First-principles data

| Crystal | System | Functional | Remark | Highest occupied level of the slab's upper half (relative to vacuum) [eV] | Lowest unoccupied level of the slab's upper half (relative to vacuum) [eV] |
|---|---|---|---|---|---|
| GaN(101̄0) with one NH₂ on each top Ga and one H on each top N, after adsorption of 1.0 HF per nm² | 0.99 nm^2 surface supercell | r2SCAN+rVV10 | - | -5.61 | -2.76 |
| Br/Si₀.₅Ge₀.₅(100)-p(2×2) (buckled dimers) at 9.8 Br nm⁻², from the clean surface | 1.23 nm^2 surface supercell | HSE06//r2SCAN+rVV10 | a rebuilt layer, which a real surface needn't reach; one random arrangement of the alloy; r2SCAN+rVV10 missed its lab check on level shifts | -5.83 | -4.51 |
| initially bare GaAs(110), after adsorbing 3.0 Br per nm² | 1.35 nm² cell | r2SCAN+rVV10 | a rebuilt layer, which a real surface needn't reach; this method missed its lab check on level shifts | -5.95 | -4.76 |
| Ge(111), each top Ge atom capped by one Cl, after adsorption of 3.2 Cl nm⁻² | 1.25 nm^2 surface supercell | HSE06//r2SCAN+rVV10 | a rebuilt layer, which a real surface needn't reach; r2SCAN+rVV10 missed its lab check on level shifts | -6.65 | -6.29 |
| mixed H/I-terminated Si(110), made from the one-H-per-top-Si-atom surface by replacing 4.8 H per nm² with I | 1.25 nm^2 surface supercell | r2SCAN+rVV10 | this method missed its lab check on level shifts | -5.19 | -4.15 |
| initially bare hexagonal La₂O₃(0001) surface with 2 Cl in place of each of 1.7 O per nm² | 1.20 nm^2 surface supercell | r2SCAN+rVV10 | - | -6.73 | -2.73 |
| SrO-terminated tetragonal SrTiO₃(001), initially clean, with 2.5 HCl nm⁻² adsorbed | 1.21 nm^2 surface supercell | r2SCAN+rVV10 | - | -6.92 | -4.32 |
| rearranged form of bare monoclinic ZrO2(001), after replacing 8.4 O per nm² by S | 1.07 nm^2 surface supercell | HSE06//r2SCAN+rVV10 | a rebuilt layer, which a real surface needn't reach | -7.52 | -4.76 |
| 4H-SiC(112̄0), clean before adsorbing 22.4 H nm⁻² | 1.07 nm^2 surface supercell | HSE06//r2SCAN+rVV10 | a rebuilt layer, which a real surface needn't reach; r2SCAN+rVV10 missed its lab check on level shifts | -6.06 | -2.05 |
| (0001)-oriented AlN with OH (θ = 0.75) and H₂O (θ = 0.25) preadsorbed on separate top Al atoms, plus HCl adsorbed at an areal density of 8.0 × 10¹⁴ cm⁻² | 1.00 nm^2 surface supercell | r2SCAN+rVV10 | a rebuilt layer, which a real surface needn't reach; the polar slab has an unscreened field; the starting surface has a lower form | -7.33 | -2.98 |
| diamond(111), with one H on each top C atom, after adsorbing 13.7 H per nm² | 0.88 nm^2 surface supercell | r2SCAN+rVV10 | a rebuilt layer, which a real surface needn't reach; this method missed its lab check on level shifts | -4.04 | -2.48 |
| (010) surface of α-MoO₃ with 10.8 HCl per nm² adsorbed on the clean surface | 1.29 nm^2 surface supercell | HSE06//r2SCAN+rVV10 | a rebuilt layer, which a real surface needn't reach; the slab may be too thin | -8.45 | -6.29 |